Calculated properties

- PtRhO4 (No. 65): r2SCAN mean atomic volume 10.6 A^3/atom